Ti₃Sn (space group Pm3̄m), neutral Ti vacancy, supercell size: 32 atoms, chemical potential limit: Sn-rich by PET-OMat-S (machine-learned potential) -> formation enthalpy 0.97 eV
A15 Nb₃Ge (space group Pm3̄n), neutral Ge vacancy, supercell size: 32 atoms, chemical potential limit: Nb-rich by PET-OMAD-S (machine-learned potential) -> formation enthalpy 2.89 eV
orthorhombic NiGe(010) surface, 5.1 Å slab by PBEsol -> WF 4.56 eV
HfNbN2 (space group P3m1), Ta substituting for Hf, 1 in 9 by PBEsol -> unit cell dimension a 3.016 Å, cell parameter along the c axis 5.498 Å, mean dopant–neighbour distance over the 6 closest atoms 2.216 Å, per-atom volume change ΔV/V_0 -0.490 %
InGaMgO₄ (space group R3m), Sn atom occupying an In lattice site, 1 in every 4 substituted by r2SCAN -> unit cell dimension a 3.347 Å, cell parameter along the c axis 25.38 Å, mean dopant–neighbour distance over the 6 closest atoms 2.133 Å, per-atom volume change ΔV/V_0 1.024 %
Ta5Nb (space group P2/m), (100) surface, 8.5 Å film by PBE -> WF 3.33 eV
wurtzite CdTe (space group P6₃mc) by LDA -> unit cell dimension a 4.534 Å, cell parameter along the c axis 7.444 Å, mass per unit volume 6.014 g/cc, mean nearest-neighbor separation 2.781 Å, shortest interatomic distance d_min 2.781 Å [observed: a = 4.6, c = 7.5 Å (wurtzite), density 5.9 g/cm³ (wurtzite, 300 K)]
TaNbO5 (space group Pm), Mo substituting for Ta, 1 in 4 by revTPSS -> M_tot per cell 1 Bohr magnetons, maximum site-projected spin moment 0.787 Bohr magnetons